| crystal | case | functional | remark | result |
|---|---|---|---|---|
| AA-stacked bilayer WS₂ (parallel, AbA AbA) | under a normal load of 4 GPa, stacking sequence read from the bottom, uppercase = anion | LDA | not checked against measurements | energy (enthalpy) difference with respect to the AbA BcB configuration 202.96 meV per unit cell; vdW gap d_vdW (atomic plane to atomic plane) 3.261 Å |
| AA-stacked bilayer MoSe₂ (parallel, AbA AbA) | under a normal load of 1 GPa, stacking sequence read from the bottom, uppercase = anion | HSE06-D3(BJ) on r²SCAN+rVV10 geometries | not checked against measurements; sensitive to the layer spacing, which this method didn't relax | energy (enthalpy) difference with respect to the AbA BcB configuration 174.61 meV per unit cell |
| parallel bilayer of H-MoTe2 midway between AbA BcB and AbA CaC stacking | under a normal load of 0.5 GPa, stacking sequence read from the bottom, uppercase = anion | r²SCAN+rVV10 | not checked against measurements | energy (enthalpy) difference with respect to the AbA BcB configuration 22.86 meV per unit cell; vdW gap d_vdW (atomic plane to atomic plane) 3.617 Å |